First-principles data

r²SCAN predicts that BaLa2PdO5 (space group P4/mbm) has a crystallographic density D_x of 7.09 g/cm³, a decomposition energy ΔE_d (compound minus competing phases) of -27 meV per atom and a cohesive energy per atom of 6.03 eV per atom.

PBEsol predicts that ScSiS (space group P4/nmm) has a crystallographic density D_x of 3.48 g/cm³ and an electronic density of states at the Fermi level N(E_F) of 0.35 per eV per atom.